compound	symmetry	system	measured	method	remark	theoretical smallest direct gap [eV]
cubic YbCsCl3	-	-	-	M06-SX	4f levels left out	7.134
LiLa5S8	No. 82	-	-	SCAN	-	2.320
Ga4BSb5	No. 119	-	-	HSE06 hybrid DFT	-	0.503
ZnRb2GeSe4	No. 121	-	-	DD-RSH-CAM	-	3.852
PtSnZr2S8	No. 156	-	-	HSE06+D3(BJ)	-	2.037
chalcopyrite ZnSiAs2	-	-	smallest direct gap = 2.12 eV (300 K, reflectance spectra)	HSE06 hybrid DFT	-	1.769
SiBr3	No. 148	under 4 GPa	-	HSE06+D3	-	5.219
BiAlHg2O6	No. 146	at the lattice parameters of Cd2AlBiO6	-	DFT-LDA	doubtful: the gap is so narrow that the bands may be crossed or inverted	0.194
CdTiSeO6	P312	-	-	LAK	-	2.435
GaIn3SeS3	No. 6	-	-	TASK	-	2.609
wurtzite CdSe	No. 186	under 1 GPa	CdSe (P63mc) at ambient pressure: band gap = 1.7 eV (300 K)	HSE06 hybrid DFT	-	1.609
ZnCdS2	No. 115	under 1 GPa	-	DFT-LDA	-	1.246
Bi3Al2Ga	No. 44	-	-	M11	-	2.754
VSrNO2	No. 46	at the lattice parameters of SrNbNO2	-	mBEEF	-	1.645
CdI2-type HfS2	-	under 4 GPa	-	HSE06+D3	-	2.562
CdNaRbS2	No. 119	-	-	GW (G₀W₀@HSE06)	-	3.257
MgAs2	I4122	-	-	r2SCAN+rVV10	-	1.139
PbRhZrLi	No. 216	-	-	HSE12s	-	2.091
Cd4SSe3	No. 31	-	-	OFR2	-	0.853
Ga5Al3TeSe7	P3m1	-0.75% biaxial strain in the (0001) plane	-	HISS+SOC	-	1.360
MgSiPAs	No. 24	-	-	AM05	-	1.275
SnIrZrLi	No. 216	-	-	HSE06 hybrid DFT	-	2.658
B2Cl3I3	P-6	at 1.5 GPa	-	optPBE-vdW	-	2.567
KPt2Se3	R-3m	-	-	DFT-LDA	-	0.718